Calculated properties

- TiPtCuAl (F-43m, cubic): EAM (force field) lowest q = 0 optical phonon frequency ν_opt (minus sign if imaginary) 120.6 cm-1
- Pt3Al (Pm-3m, cubic), (001) in-plane biaxial strain of -2.4%: MEAM (force field) lowest q = 0 optical phonon frequency ν_opt (minus sign if imaginary) 122.7 cm-1
- AcAg2BS4 (I222, orthorhombic), -3.6% [100] uniaxial strain, lateral dimensions fixed: HSE06 lowest q = 0 optical phonon frequency ν_opt (minus sign if imaginary) 31.34 cm-1
- NbB4 (Immm, orthorhombic), in the CrB4 lattice: PET-OMat-S (machine-learned potential) lowest q = 0 optical phonon frequency ν_opt (minus sign if imaginary) 433.7 cm-1
- ZrRuNiAl (F-43m, cubic): PET-OMat-S (machine-learned potential) lowest q = 0 optical phonon frequency ν_opt (minus sign if imaginary) 163.6 cm-1
- YHfIr2 (P4/mmm, tetragonal): SevenNet-l3i5 (machine-learned potential) lowest q = 0 optical phonon frequency ν_opt (minus sign if imaginary) 61.30 cm-1
- WCu2 (P6/mmm, hexagonal), in the TiCu2 lattice: LDA lowest q = 0 optical phonon frequency ν_opt (minus sign if imaginary) 72.28 cm-1
- BaBeSbH (P3m1, trigonal), in the SrBeSbH lattice: AM05 lowest q = 0 optical phonon frequency ν_opt (minus sign if imaginary) 129.9 cm-1, average high-frequency dielectric constant 11.11, directionally averaged long-wavelength refractive index 3.333, birefringence Δn (ne − no) -0.256
- ScTe (scandium monotelluride) (P63/mmc, hexagonal), (0001) in-plane biaxial strain of +0.8%: PET-OMat-S (machine-learned potential) lowest q = 0 optical phonon frequency ν_opt (minus sign if imaginary) 72.12 cm-1
- SrPdF6 (R-3, rhombohedral): PET-MAD-S 1.6+D3(BJ) (machine-learned potential) lowest q = 0 optical phonon frequency ν_opt (minus sign if imaginary) 96.50 cm-1
- sinoite (disilicon dinitride oxide), (010) in-plane biaxial strain of -3%: r2SCAN lowest q = 0 optical phonon frequency ν_opt (minus sign if imaginary) 205.3 cm-1, Tr(κL)/3 at 300 K 84.34 W/(m·K), κl,avg (300 K, no isotope scattering) 85.59 W/(m·K)
- Hf6NiGe2 (P-62m, hexagonal), +1% [0001] uniaxial strain: r2SCAN lowest q = 0 optical phonon frequency ν_opt (minus sign if imaginary) 98.01 cm-1
- NbV2Si6 (C222): PBEsol lowest q = 0 optical phonon frequency ν_opt (minus sign if imaginary) 150.1 cm-1, electron-phonon coupling constant λ 0.345, average distance an electron travels between collisions at 300 K 5.159 nm
- L12 NbIr3, +3% [110] uniaxial strain, lateral dimensions fixed: r2SCAN lowest q = 0 optical phonon frequency ν_opt (minus sign if imaginary) 109.5 cm-1
- SrS2 (strontium disulfide) (I4/mcm, tetragonal), at 4.5 GPa: r2SCAN lowest q = 0 optical phonon frequency ν_opt (minus sign if imaginary) 80.26 cm-1, Tr(κL)/3 at 300 K 7.283 W/(m·K), in-plane (⊥ c) lattice thermal conductivity at 300 K 7.261 W/(m·K), κL along the c axis at 300 K 7.326 W/(m·K), κl,avg (300 K, no isotope scattering) 7.344 W/(m·K)
- Rh2ZnIn (P4/mmm, tetragonal): HSE12s lowest q = 0 optical phonon frequency ν_opt (minus sign if imaginary) 138.1 cm-1